Computed values

When Ba2Fe2N3 [Cmce] is calculated with r²SCAN, the average QTAIM atomic volume of Ba is 25.4 Å3, the average QTAIM atomic volume of Fe is 14.7 Å3 and the average QTAIM atomic volume of N is 15.8 Å3. We ran r2SCAN+rVV10 on HgUBr3 [R-3] and found that its average QTAIM atomic volume of Hg is 39.4 Å3, its average QTAIM atomic volume of U is 22.4 Å3 and its average QTAIM atomic volume of Br is 38.0 Å3. We ran r²SCAN on UPS [P4/nmm, tetragonal] and found that its average QTAIM atomic volume of U is 18.8 Å3, its average QTAIM atomic volume of P is 19.0 Å3 and its average QTAIM atomic volume of S is 22.2 Å3. When Mg3In2S6 [P3m1, trigonal] is calculated with r2SCAN+rVV10, the average QTAIM atomic volume of Mg is 6.3 Å3, the average QTAIM atomic volume of In is 16.8 Å3 and the average QTAIM atomic volume of S is 33.4 Å3. We ran r2SCAN+rVV10 on CrTa4Se4 [Pbam, orthorhombic] and found that its average QTAIM atomic volume of Cr is 12.2 Å3, its average QTAIM atomic volume of Ta is 15.3 Å3 and its average QTAIM atomic volume of Se is 31.7 Å3. When Ga2S3 [R-3m, rhombohedral] is calculated with r2SCAN+rVV10, the average QTAIM atomic volume of Ga is 10.6 Å3 and the average QTAIM atomic volume of S is 24.3 Å3. When MnRhPtCu [Pmmm] is calculated with r²SCAN, the average QTAIM atomic volume of Mn is 9.9 Å3, the average QTAIM atomic volume of Rh is 15.8 Å3, the average QTAIM atomic volume of Pt is 18.1 Å3 and the average QTAIM atomic volume of Cu is 10.8 Å3. When Sr3In3Al [C2/m] is calculated with r²SCAN, the average QTAIM atomic volume of Sr is 22.9 Å3, the average QTAIM atomic volume of In is 43.9 Å3 and the average QTAIM atomic volume of Al is 26.3 Å3. We ran r²SCAN on CaAu8Ga2 [C2/m, monoclinic] and found that its average QTAIM atomic volume of Ca is 12.6 Å3, its average QTAIM atomic volume of Au is 20.6 Å3 and its average QTAIM atomic volume of Ga is 12.4 Å3. We ran r²SCAN on Sc2CoGeSi [C2/m, monoclinic] and found that its average QTAIM atomic volume of Sc is 11.4 Å3, its average QTAIM atomic volume of Co is 15.7 Å3, its average QTAIM atomic volume of Ge is 26.1 Å3 and its average QTAIM atomic volume of Si is 17.5 Å3. When La2NiPd3Ge4 [P-4m2] is calculated with r²SCAN, the average QTAIM atomic volume of La is 21.5 Å3, the average QTAIM atomic volume of Ni is 15.3 Å3, the average QTAIM atomic volume of Pd is 20.1 Å3 and the average QTAIM atomic volume of Ge is 17.9 Å3. When LaYRhGe [Amm2, orthorhombic] is calculated with r²SCAN, the average QTAIM atomic volume of La is 23.7 Å3, the average QTAIM atomic volume of Y is 17.2 Å3, the average QTAIM atomic volume of Rh is 27.4 Å3 and the average QTAIM atomic volume of Ge is 27.6 Å3. When Ga2TeSeS [Cc] is calculated with r2SCAN+rVV10, the average QTAIM atomic volume of Ga is 15.0 Å3, the average QTAIM atomic volume of Te is 38.6 Å3, the average QTAIM atomic volume of Se is 34.8 Å3 and the average QTAIM atomic volume of S is 29.0 Å3. When HfTiNb4 [P-1, triclinic] is calculated with r²SCAN, the average QTAIM atomic volume of Hf is 17.6 Å3, the average QTAIM atomic volume of Ti is 13.1 Å3 and the average QTAIM atomic volume of Nb is 20.2 Å3. When CrGeOS [Imm2, orthorhombic] is calculated with r2SCAN+rVV10, the average QTAIM atomic volume of Cr is 10.4 Å3, the average QTAIM atomic volume of Ge is 20.5 Å3, the average QTAIM atomic volume of O is 13.9 Å3 and the average QTAIM atomic volume of S is 22.6 Å3. We ran r²SCAN on La2Mg3Rh2 [C2/m, monoclinic] and found that its average QTAIM atomic volume of La is 25.4 Å3, its average QTAIM atomic volume of Mg is 11.2 Å3 and its average QTAIM atomic volume of Rh is 38.1 Å3. We ran r2SCAN+rVV10 on K6AuCl5 [C2/m, monoclinic] and found that its average QTAIM atomic volume of K is 21.3 Å3, its average QTAIM atomic volume of Au is 48.4 Å3 and its average QTAIM atomic volume of Cl is 39.4 Å3. When HfTiF6 [R-3m, rhombohedral] is calculated with r2SCAN+U, the average QTAIM atomic volume of Hf is 9.8 Å3, the average QTAIM atomic volume of Ti is 11.1 Å3 and the average QTAIM atomic volume of F is 16.9 Å3. We ran r²SCAN on CaZn3Al2 [Cmcm, orthorhombic] and found that its average QTAIM atomic volume of Ca is 14.9 Å3, its average QTAIM atomic volume of Zn is 22.6 Å3 and its average QTAIM atomic volume of Al is 14.0 Å3. We ran r2SCAN+rVV10 on C12H12Ag2CoN8 [P-421c, tetragonal] and found that its average QTAIM atomic volume of Ag is 24.9 Å3, its average QTAIM atomic volume of Co is 12.3 Å3, its average QTAIM atomic volume of C is 10.6 Å3, its average QTAIM atomic volume of N is 13.7 Å3 and its average QTAIM atomic volume of H is 6.5 Å3. When Sb2O(SO4)2 [P41212, tetragonal] is calculated with r²SCAN, the average QTAIM atomic volume of Sb is 19.1 Å3, the average QTAIM atomic volume of S is 3.5 Å3 and the average QTAIM atomic volume of O is 15.7 Å3. When Zr3Ir2Zn [Pmma, orthorhombic] is calculated with r²SCAN, the average QTAIM atomic volume of Zr is 13.8 Å3, the average QTAIM atomic volume of Ir is 24.3 Å3 and the average QTAIM atomic volume of Zn is 18.3 Å3. We ran r²SCAN on AgAl [P4/nmm, tetragonal] and found that its average QTAIM atomic volume of Ag is 21.0 Å3 and its average QTAIM atomic volume of Al is 12.0 Å3. We ran r²SCAN on MgZn2Ga7 [Cmmm, orthorhombic] and found that its average QTAIM atomic volume of Mg is 6.0 Å3, its average QTAIM atomic volume of Zn is 17.6 Å3 and its average QTAIM atomic volume of Ga is 21.0 Å3.